Simulation summary

formula  symmetry  case  functional  remark  surface energy [J m⁻²]
(100) Cs<sub>2</sub>YbCl<sub>4</sub> surface  I4/mmm  5.3 Å thick film  DFT (PBEsol)  -  0.17
(11-20) Ir<sub>2</sub>CoPt surface  R3m  8.1 Å thick film  MACE-MPA-0 (machine-learned potential)  -  2.46
Ta4CN  C2/m  (010) surface, 7.7 Å film  MACE-MPA-0 (machine-learned potential)  -  2.72
(010) La<sub>3</sub>Ni<sub>4</sub>Si<sub>2</sub> surface  C2/m  8.0 Å thick film  r2SCAN meta-GGA  -  1.42
(101) MgZr<sub>2</sub>As<sub>2</sub> surface  P4/mbm  12.8 Å thick film  DFT (PBEsol)  -  1.67
(100) MgNiSi surface  P4/nmm  3.8 Å thick film  r2SCAN+rVV10  -  1.49
(10-10) WNi<sub>2</sub> surface  P6/mmm  7.0 Å thick film  DFT-LDA  doubtful: it includes the strain energy of another functional's geometry  3.28
(110) Y<sub>5</sub>ScCu<sub>4</sub> surface  P4/mmm  4.8 Å thick film  DFT (PBEsol)  -  1.10
(11-20) PdNiIn<sub>3</sub> surface  P-3m1  4.4 Å thick film  r2SCAN meta-GGA  -  0.96
Cs4CrTe4  I-42m  (110) surface, 5.3 Å film  DFT (PBEsol)  -  0.21
(110) W<sub>8</sub>Mo surface  I4/mmm  13.4 Å thick film  PET-OMat-S (machine-learned potential)  -  3.17
(101) Ta<sub>4</sub>Mo surface  I4/mmm  9.5 Å thick film  DFT (PBEsol)  -  3.11
(10-10) Au<sub>5</sub>CuSn<sub>6</sub> surface  P-31m  12.9 Å thick film  SevenNet-0 (machine-learned potential)  -  0.35
Au5Ag6Sn  Immm  (001) surface, 12.3 Å film  HSE06 hybrid DFT  doubtful: it includes the strain energy of another functional's geometry  0.93
(001) TaNbC<sub>2</sub> surface  I4<sub>1</sub>/amd  8.9 Å thick film  HSE06 hybrid DFT  doubtful: it includes the strain energy of another functional's geometry  1.66
(001) Au<sub>3</sub>Ag<sub>2</sub>In<sub>2</sub> surface  P-1  19.8 Å thick film  r2SCAN meta-GGA  -  0.79
CaMgYZn  P4mm  (110) surface, 10.1 Å film  PET-OMAD-S (machine-learned potential)  -  0.75
CsIBr<sub>2</sub> (cesium dibromoiodide)  R-3m  (10-10) surface plane, 14.8 Å thick film  r2SCAN meta-GGA  -  0.11
CoSn<sub>2</sub> (cobalt distannide)  I4/mcm  (101) surface plane, 6.1 Å thick film  DFT (PBEsol)  -  0.95
(110) Ir<sub>2</sub>ZnGa surface  P4/mmm  8.5 Å thick film  vdW-DF-C09  doubtful: it includes the strain energy of another functional's geometry  2.48
(010) Sc<sub>4</sub>STe<sub>5</sub> surface  C2/m  7.8 Å thick film  DFT-LDA  doubtful: it includes the strain energy of another functional's geometry  0.65
(110) Ag<sub>2</sub>ClBr surface  I-42d  8.5 Å thick film  DFT (PBEsol)  -  0.06
(010) CoNi<sub>2</sub>Se<sub>4</sub> surface  C2/m  7.2 Å thick film  DFT (PBEsol)  -  0.66
Ta5Nb6Pd  Immm  (001) surface, 6.9 Å film  DFT (PBEsol)  -  2.80